{"compound": "MnNiZn₆", "space_group": "I4/mmm", "method": "PET-OMat-S (machine-learned potential)", "remark": "doubtful", "bulk modulus [GPa]": 94}
{"compound": "GeSi₂", "space_group": "P3̄m1", "system": "+2.4% biaxial strain in the (0001) plane", "method": "HSE06 hybrid DFT", "lattice parameter a [Å]": 3.974, "lattice parameter c [Å]": 19.11, "mass per unit volume [g cm⁻³]": 3.274, "mean NN distance [Å]": 2.394, "minimum distance from Ge to its nearest neighbors [Å]": 2.426, "longest Ge–neighbour distance in the first coordination sphere [Å]": 2.472}
{"compound": "LaPtSbO₆", "space_group": "P312", "method": "HSE06 hybrid DFT", "V/N [Å^3/atom]": 13.8}
{"compound": "Fe4CoNi3", "space_group": "P4mm", "method": "MEAM (force field)", "wavenumber of the lowest-lying optical phonon at the Brillouin zone centre (negative if imaginary) [cm-1]": 65.41}
{"compound": "SbCl₅ (antimony(V) chloride)", "space_group": "P2₁/c", "method": "r2SCAN+D3(BJ)", "theoretical bandgap [eV]": 2.07}
{"compound": "VFe₈", "space_group": "I4/mmm", "system": "+1.5% biaxial strain in the (001) plane, other dimensions held", "method": "r2SCAN meta-GGA", "remark": "doubtful", "mean density of states in a window of roughly ±0.2 eV centred on EF [states/eV per atom]": 0.535, "near-EF spin polarization [%]": -35.71, "maximum atom-resolved spin moment [Bohr magnetons]": 2.531}
{"compound": "NbVRu₃Si₂", "space_group": "R3m", "system": "+3% biaxial strain in the (0001) plane", "method": "AM05", "mean density of states in a window of roughly ±0.2 eV centred on EF [states/eV per atom]": 0.110}
{"compound": "InWN3", "space_group": "Pmc21", "system": "+1% biaxial strain in the (001) plane", "method": "HSE06 hybrid DFT", "theoretical bandgap [eV]": 1.78}
{"compound": "Al2GeO2", "space_group": "I4/mmm", "method": "MACE-MPA-0 (machine-learned potential)", "remark": "without LO-TO splitting", "highest-frequency Γ mode without LO–TO splitting [cm-1]": 688}
{"compound": "SbAs₃Se₆", "space_group": "P2₁/m", "system": "-1.6% uniaxial strain along [100]", "method": "r2SCAN+D3(BJ)", "electron effective mass [mₑ]": 0.25}
{"compound": "GeH₂Br₂ (dibromogermane)", "space_group": "C2/c", "method": "DFT-LDA", "V/N [Å^3/atom]": 19.5}
{"compound": "HfPdNiAl", "space_group": "F4̄3m", "method": "r2SCAN meta-GGA", "formation energy from the elements [eV atom⁻¹]": -0.72}
{"compound": "CuO₂F", "space_group": "C222₁", "method": "DFT-LDA", "V/N [Å^3/atom]": 9.6}
{"compound": "Al₂PAs", "space_group": "R3̄m", "system": "on the lattice of Ga2PAs", "method": "GFN1-xTB (tight binding)", "elastic stiffness coefficient c44 [GPa]": 21.72, "VRH Poisson's ratio": 0.275, "speed of sound (longitudinal, polycrystalline) [km s⁻¹]": 5.036, "transverse elastic wave velocity in the polycrystal [km s⁻¹]": 2.805, "Debye temperature (elastic) [K]": 320.6}
{"compound": "RbBaAs", "space_group": "P-62m", "method": "r2SCAN meta-GGA", "Debye temperature (elastic) [K]": 123.5}
{"compound": "InAlAs₂", "space_group": "P3m1", "system": "-2% biaxial strain in the (11-20) plane", "method": "PET-OMAD-S (machine-learned potential)", "remark": "without LO-TO splitting", "highest-frequency Γ mode without LO–TO splitting [cm-1]": 349}
{"compound": "SnPt2MoTe8", "space_group": "P2/m", "method": "r2SCAN+rVV10", "remark": "doubtful: two programs disagree under rev-vdW-DF2", "lattice parameter c [Å]": 11.58}
{"compound": "FeNiMn₂O₆", "space_group": "R3", "system": "on the lattice of FeNiTi2O6", "method": "LDA+U", "maximum atom-resolved spin moment [Bohr magnetons]": 3.595}
{"compound": "Hg₂ZnSTe₂", "space_group": "I4̄m2", "method": "PET-MAD-S 1.6 (machine-learned potential)", "elastic stiffness coefficient c44 [GPa]": 26.61, "VRH Poisson's ratio": 0.325, "speed of sound (longitudinal, polycrystalline) [km s⁻¹]": 3.203, "transverse elastic wave velocity in the polycrystal [km s⁻¹]": 1.631, "Debye temperature (elastic) [K]": 175.4}
{"compound": "YAlTa2O8", "space_group": "I-4", "method": "DFT (PBEsol)", "electron effective mass [mₑ]": 1.32}
{"compound": "TaAu₂", "space_group": "P6/mmm", "method": "MACE-MPA-0 (machine-learned potential)", "V/N [Å^3/atom]": 17.3}
{"compound": "Cd₅ZnSe₃Te₃", "space_group": "P3m1", "method": "r2SCAN meta-GGA", "hole effective mass (harmonic mean over directions) [mₑ]": 0.275}
{"compound": "NaSrSb", "space_group": "P6₃/mmc", "system": "-0.5% uniaxial strain along [1-100]", "method": "DFT (PBEsol)", "theoretical bandgap [eV]": 0.00}
{"compound": "NaMg₂AlSeS₃", "space_group": "Cm", "system": "-1% biaxial strain in the (010) plane", "method": "CAM-B3LYP", "theoretical bandgap [eV]": 6.99}